formula; symmetry; theory; result
CaLa5 intermetallic; P4/mmm, No. 123; DFT (r2SCAN); volume 39.4 Å³/atom
Ca3Pt7Ga2 intermetallic; R-3m, No. 166; DFT (r2SCAN); formation energy -0.97 eV/atom